Within PBEsol, the (041) surface of HfZn in Cmcm is found to have a surface energy of 1.91 J/m2.
beta-PtO2 was studied in r2SCAN, where its shear modulus equals 99 GPa and its Young's modulus equals 261 GPa.
ZrGa3 in Pm-3m was studied in r2SCAN, where its density equals 7.29 g/cm³, its energy above competing phases equals 40 meV/atom, its cohesive energy equals 4.03 eV/atom and its states at Fermi level equals 0.36 per eV per atom.
Within r²SCAN+rVV10, AgInTeSe in I212121 is found to have a shear modulus of 13 GPa and a Young's modulus of 35 GPa.